rhombohedral gallium sesquisulfide (Ga₂S₃) (space group R-3c) by rSCAN → mean electron mass 0.10 m_e
tetragonal MgAl₂GeN₄ (space group I-4), constrained to the MgGa₂GeN₄ lattice by r2SCAN → mean electron mass 0.26 m_e
trigonal BeHgZnTe₃ (space group P3m1) by PBE → mean electron mass 0.06 m_e
tetragonal Ca₂SeS (space group P4/mmm) by LDA → mean electron mass 0.37 m_e
trigonal TiSiC₂ (space group P3m1), ε = +2.25% along [11-20], all other strain components zero by PBEsol → mean electron mass 0.27 m_e
cubic InB₃N₄ (space group P-43m), (001) in-plane biaxial strain of +1.5%, no out-of-plane cell relaxation by GFN1-xTB (tight binding) (remark: doubtful) → mean electron mass 0.66 m_e
rhombohedral calcium cyanamide (CaCN₂) (space group R-3m), (0001) in-plane biaxial strain of +1.6%, no out-of-plane cell relaxation by PBEsol → mean electron mass 0.61 m_e
rhombohedral GaAlP₂ (space group R3m) by r2SCAN (remark: doubtful) → mean electron mass 0.32 m_e